Calculated properties

At the TPSS level, Cd on the Nb site (4-fold site) in Nb3Si2 (P4/mbm, no. 127) (1/18 substitution) shows a D(E) averaged from about 0.4 eV below to about 0.4 eV above E_F of 0.506 states/eV per atom.
At the HSE12 level, ZrPd5Ag2 (I4/mmm, no. 139) shows a D(E) averaged from about 0.2 eV below to about 0.2 eV above E_F of 0.287 states/eV per atom.
According to PBEsol, Ta3TiC2Sn2 (P3m1) (remark: without LO-TO splitting) has an ω_max(Γ) of 679 1/cm.
According to r²SCAN+SOC, Ag3Cu7 (P4mm, no. 99) has a D(E) averaged from about 0.2 eV below to about 0.2 eV above E_F of 0.290 states/eV per atom.
At the PET-OMAD-S (machine-learned potential) level, Pb3Sn2SeTe4 (I4/mmm, no. 139) shows a cell volume per atom of 31 Å3/atom.
According to HSE06, the (110) surface of Cr3C2 (Cmcm, no. 63) (slab thickness = 8.0 Å) (remark: doubtful: it includes the strain energy of another functional's geometry) has a surface energy of 3.1 J/m^2.
According to HSE06+D3(BJ), a neutral O vacancy (site 3 of 4) in O2I (P21/c) (24-atom cell, O-rich) (remark: doubtful: it includes the strain energy of another functional's geometry) has an energy of formation of 0.9 eV.
According to MS-B86bl, the (11-20) surface of V3Mo2 (R-3m, no. 166) (slab thickness = 8.5 Å) (remark: doubtful: it includes the strain energy of another functional's geometry) has a surface energy of 2.8 J/m^2.
According to r2SCAN, Sb on the Te site in Cd7S3Se2Te2 (Imm2, no. 44) (1/4 substitution) (remark: doubtful) has a total magnetization of the cell of 0.111 μ_B and a maximum atom-resolved spin moment of 0.031 μ_B.
According to optB88-vdW, a neutral S vacancy (site 1 of 4) in Hf3Zr2S8Te2 (P-3m1, no. 164) (relative to the pure elements, supercell of 45 atoms) (remark: doubtful: it includes the strain energy of another functional's geometry) has an energy of formation of 4.0 eV.
According to PET-OMAD-S (machine-learned potential), Si on the Ga site in chalcopyrite CuGaSe2 (I-42d, no. 122) (1/8 substitution) has a substitutional energy of 1.2 eV.
According to r²SCAN-L, a neutral B interstitial in Mg3Pt3In2 (P63/mcm) (32-atom cell) has a D(E) averaged from about 0.4 eV below to about 0.4 eV above E_F of 0.341 states/eV per atom.
According to PBEsol, Sc4PN3 (Pm-3m, no. 221) has a G_H of 121.9 GPa, a Hill-averaged Young's modulus of 292.0 GPa, a highest Γ-point phonon frequency of the simulation cell of 549.0 1/cm, a Poisson's ratio (Voigt–Reuss–Hill average) of 0.198, an isotropic aggregate V_P of 8.957 km/s and a transverse wave speed c_T in a polycrystalline solid of 5.498 km/s.
According to LDA, a freestanding sheet of PtPdTe3Se (P3m1, no. 156) (3-layer-thick film) (remark: doubtful) has a vacuum work function of 5.3 eV.
According to r2SCAN, the neutral O interstitial in Sr4Mg3 (P6/mmm, no. 191) (42 atoms per supercell) has a D(E) averaged from about 0.4 eV below to about 0.4 eV above E_F of 0.956 states/eV per atom.
According to LDA, the (11-20) surface of RbY2TlS4 (P-6m2, no. 187) (slab thickness = 10.0 Å) has a VBM depth below vacuum of 4.4 eV.
According to LDA, Ti3Ta2NbGe4 (Amm2, no. 38) has a D(E) averaged from about 0.4 eV below to about 0.4 eV above E_F of 0.424 states/eV per atom.
According to PBEsol, a neutral Ni-on-Co antisite in CoNi5Si6 (Pmm2) (48-atom cell) has a D(E) averaged from about 0.4 eV below to about 0.4 eV above E_F of 0.267 states/eV per atom.
According to N12, Cr on the Ta site in β-TaNO (1/8 substitution) has a computed ε(lowest unoccupied) − ε(highest occupied) of 0.068 eV.
According to rVV10, the (010) surface of PuCoC2 (Amm2, no. 38) (slab thickness = 11.2 Å) (remark: doubtful) has a magnetic moment per atom of 1.2 μ_B/atom.
According to r2SCAN, the (100) surface of ScPt2Zn (I-4m2, no. 119) (slab thickness = 3.8 Å) has a surface energy of 1.5 J/m^2.
At the rev-vdW-DF2 level, the (001) surface of FeAlGe (P4/nmm, no. 129) (slab thickness = 5.5 Å) shows a D(E) averaged from about 0.2 eV below to about 0.2 eV above E_F of 0.877 states/eV per atom.
At the rev-vdW-DF2 level, a freestanding sheet of WSSe (Pnnm, no. 58) (3-layer-thick film) shows a conduction band minimum below the vacuum level of 4.1 eV.
At the PBEsol level, Mo on the Pt site in fluorite-type PtAl2 (Fm-3m, no. 225) (1/16 substitution) shows a D(E) averaged from about 0.4 eV below to about 0.4 eV above E_F of 0.402 states/eV per atom.